We ran HSE06 on the Al_Hf-W_Hf complex in monoclinic HfO2 in P2_1/c, monoclinic (charge -1, spin 1, about C1 symmetry, nucleus: Hf with 7 O at 2.03 to 2.26 Å, 3.57 Å from the atom with the most spin) (remark: hardly checked against measurements for such a metal; the isotropic part lacks core polarization) and found that its ¹⁷⁷Hf principal hyperfine coupling constant (smallest in magnitude) is 4.90 MHz, its principal component of A(¹⁷⁷Hf) with the second-largest magnitude is 5.35 MHz and its principal component of A(¹⁷⁷Hf) with the largest absolute value is 5.96 MHz.